Simulation summary

We ran HSE06 (relaxed in HSE06) on a peroxo species hosting self-trapped holes (charge state +2) in amorphous In-Ga-Zn-O (cation composition 5:1:3) (remark: a learned potential made the glass; not checked against measurements, and a related check on crystals missed) and found that its standard deviation over sites at the top of the valence band of the effective correlation energy U is 0.39 eV.